compound	space group	case	theory	result
Sc4SbTe4	C2/m	-	r2SCAN	lowest optical phonon at the zone centre (negative if imaginary) 63.78 cm⁻¹
chalcopyrite CuGaTe2	-	+1.5% [001] uniaxial strain, lateral dimensions fixed	HSE06	lowest optical phonon at the zone centre (negative if imaginary) 58.65 cm⁻¹
YScO4	Cm, monoclinic	at 3 GPa	r2SCAN	lowest optical phonon at the zone centre (negative if imaginary) 168.5 cm⁻¹
PbBi2SnO6	R3	-	r2SCAN	lowest optical phonon at the zone centre (negative if imaginary) 69.91 cm⁻¹; mean electronic relative permittivity 5.991; long-wavelength refractive index (mean over directions) 2.448; birefringence (extraordinary less ordinary index) -0.080